Calculated properties

At the MACE-MPA-0 (machine-learned potential) level, rhombohedral barium lanthanum oxide Ba3La4O9 [#146] shows a C44 of 21.26 GPa, a maximum zone-centre phonon frequency ω_max of the modelled cell of 565.6 cm^-1, a VRH Poisson's ratio of 0.342, a polycrystalline P-wave velocity of 4.662 km s⁻¹, an aggregate shear-wave velocity VS of 2.284 km s⁻¹ and a θD from elastic constants of 280.8 K.
According to SevenNet-l3i5 (machine-learned potential), Sr5LaMg2Ag4 [I4/mmm] has a C44 of 15.33 GPa, a VRH Poisson's ratio of 0.296, a polycrystalline P-wave velocity of 3.186 km s⁻¹, an aggregate shear-wave velocity VS of 1.714 km s⁻¹ and a θD from elastic constants of 178.7 K.
At the SevenNet-l3i5 (machine-learned potential) level, ScNb3Zr2 [P-62m] shows a C44 of 21.31 GPa, a VRH Poisson's ratio of 0.424, a polycrystalline P-wave velocity of 4.792 km s⁻¹, an aggregate shear-wave velocity VS of 1.738 km s⁻¹ and a θD from elastic constants of 213.2 K.
At the PET-OMat-S+D3(BJ) (machine-learned potential) level, tetragonal Li2AcBS4 [#121] shows a C44 of 30.20 GPa, a VRH Poisson's ratio of 0.294, a polycrystalline P-wave velocity of 5.157 km s⁻¹, an aggregate shear-wave velocity VS of 2.785 km s⁻¹ and a θD from elastic constants of 353.4 K.
According to PET-OMat-S (machine-learned potential), tetragonal BeZnSnPbBi4 [#82] has a C44 of 20.79 GPa, a VRH Poisson's ratio of 0.308, a polycrystalline P-wave velocity of 2.719 km s⁻¹, an aggregate shear-wave velocity VS of 1.433 km s⁻¹ and a θD from elastic constants of 146.4 K.
At the PET-OMAD-S (machine-learned potential) level, tetragonal AGGS [#82] shows a C44 of 28.96 GPa, a VRH Poisson's ratio of 0.280, a polycrystalline P-wave velocity of 4.011 km s⁻¹, an aggregate shear-wave velocity VS of 2.218 km s⁻¹ and a θD from elastic constants of 262.9 K.
At the PET-OMat-S (machine-learned potential) level, tetragonal Zn4SSe2Te [#115] shows a C44 of 35.32 GPa, a VRH Poisson's ratio of 0.289, a polycrystalline P-wave velocity of 4.248 km s⁻¹, an aggregate shear-wave velocity VS of 2.313 km s⁻¹ and a θD from elastic constants of 265.9 K.
At the MACE-MPA-0 (machine-learned potential) level, rhombohedral BaIrNiCu intermetallic [#160] shows a C44 of 11.87 GPa and a VRH Poisson's ratio of 0.324.
According to MACE-MPA-0 (machine-learned potential), trigonal RbZnSbI6 [#149] has a C44 of 2.38 GPa, a VRH Poisson's ratio of 0.347, a polycrystalline P-wave velocity of 1.769 km s⁻¹, an aggregate shear-wave velocity VS of 0.856 km s⁻¹ and a θD from elastic constants of 79.02 K.
At the PET-OMat-S (machine-learned potential) level, tetragonal TiV5Sn2 intermetallic [#115] shows a C44 of 17.28 GPa, a VRH Poisson's ratio of 0.404, a polycrystalline P-wave velocity of 4.840 km s⁻¹, an aggregate shear-wave velocity VS of 1.940 km s⁻¹ and a θD from elastic constants of 261.0 K.
At the PET-OMat-S (machine-learned potential) level, Be2Zn3S2Te3 [R3m] shows a C44 of 25.81 GPa, a VRH Poisson's ratio of 0.294, a polycrystalline P-wave velocity of 4.330 km s⁻¹, an aggregate shear-wave velocity VS of 2.340 km s⁻¹ and a θD from elastic constants of 272.7 K.
At the MACE-MPA-0 (machine-learned potential) level, tetragonal NbNi6Ga intermetallic [#123] shows a C44 of 121.9 GPa, a VRH Poisson's ratio of 0.291, a polycrystalline P-wave velocity of 6.024 km s⁻¹, an aggregate shear-wave velocity VS of 3.272 km s⁻¹ and a θD from elastic constants of 475.5 K.
At the GGA-PBEsol level, tetragonal BaYNO [#123] shows a C44 of 56.74 GPa, a VRH Poisson's ratio of 0.251, a polycrystalline P-wave velocity of 5.694 km s⁻¹, an aggregate shear-wave velocity VS of 3.282 km s⁻¹ and a θD from elastic constants of 417.0 K.
According to MACE-MPA-0 (machine-learned potential), tetragonal Y2IrNiB2N2 [#115] has a C44 of 86.45 GPa, a VRH Poisson's ratio of 0.290, a polycrystalline P-wave velocity of 6.145 km s⁻¹, an aggregate shear-wave velocity VS of 3.341 km s⁻¹ and a θD from elastic constants of 484.1 K.
At the PET-MAD-S 1.6 (machine-learned potential) level, tetragonal silver mercury indium sulfide AgHg2InS4 [#121] shows a C44 of 17.18 GPa, a VRH Poisson's ratio of 0.404, a polycrystalline P-wave velocity of 3.354 km s⁻¹, an aggregate shear-wave velocity VS of 1.349 km s⁻¹ and a θD from elastic constants of 154.9 K.
At the MACE-MPA-0 (machine-learned potential) level, LiMg3Ge8 [R-3m] shows a C44 of 18.69 GPa, a VRH Poisson's ratio of 0.312, a polycrystalline P-wave velocity of 4.266 km s⁻¹, an aggregate shear-wave velocity VS of 2.228 km s⁻¹ and a θD from elastic constants of 269.3 K.